First-principles data

formula & system & method & remark & result \\
\hline
amorphous Y$_2$Si$_2$O$_7$ network & one He atom, at one cell's bottleneck, in a ring of 3 Y, 3 Si and 6 O atoms, centred 1.92 Å from the nearest atom of the undisturbed glass, closest contact He to O 2.19 Å & r²SCAN+rVV10 & not checked against measurements; a learned potential made the glass & permeation activation energy E$_P$ (maximum along the most favorable pathway through the glass, measured from the free gas) 0.82 eV; migration energy E$_m$ (deepest site to the peak of the lowest-barrier path across the glass) 0.77 eV; ZPE correction to the activation energy of permeation 0.07 eV \\
amorphous GeSe$_2$ network & one H2 molecule, diffusion bottleneck in a single cell, its center 2.59 Å from the closest atom of the guest-free glass, closest contact d(H–Se) = 2.77 Å & r²SCAN on r²SCAN+rVV10 geometries & not checked against measurements; a learned potential made the glass & permeation activation energy E$_P$ (maximum along the most favorable pathway through the glass, measured from the free gas) 0.38 eV; migration energy E$_m$ (deepest site to the peak of the lowest-barrier path across the glass) 0.42 eV \\
amorphous GeO2 & one triplet O2 molecule, at one cell's bottleneck, in a ring of 8 Ge and 8 O atoms, centred 1.44 Å from the nearest atom of the undisturbed glass, closest contact O to O 2.57 Å & PBE0-D3(BJ) on r²SCAN+rVV10 geometries & not checked against measurements; a learned potential made the glass; bonds of the glass change; the search can miss sites where the gas takes an electron or reacts; the barrier is only a lower bound for its path & permeation activation energy E$_P$ (maximum along the most favorable pathway through the glass, measured from the free gas) 1.32 eV; migration energy E$_m$ (deepest site to the peak of the lowest-barrier path across the glass) 1.56 eV \\
amorphous Na$_2$Si$_2$O$_5$ network & one Ar atom, at one cell's bottleneck, in a ring of 3 Na, 3 Si and 6 O atoms, centred 1.04 Å from the nearest atom of the undisturbed glass, closest contact Ar to Na 2.58 Å & PBE0-D3(BJ) on r²SCAN+rVV10 geometries & not checked against measurements; a learned potential made the glass; bonds of the glass change & permeation activation energy E$_P$ (maximum along the most favorable pathway through the glass, measured from the free gas) 1.86 eV; migration energy E$_m$ (deepest site to the peak of the lowest-barrier path across the glass) 1.90 eV \\
amorphous La2Si2O7 & one Ar atom, at one cell's bottleneck, in a ring of 3 La, 2 Si and 5 O atoms, centred 1.73 Å from the nearest atom of the undisturbed glass, closest contact Ar to La 2.68 Å & rev-vdW-DF2 on r²SCAN+rVV10 geometries & not checked against measurements; a learned potential made the glass; bonds of the glass change; one of the path's saddles is unconfirmed, so the barrier may be too low & permeation activation energy E$_P$ (maximum along the most favorable pathway through the glass, measured from the free gas) 2.69 eV; migration energy E$_m$ (deepest site to the peak of the lowest-barrier path across the glass) 1.89 eV \\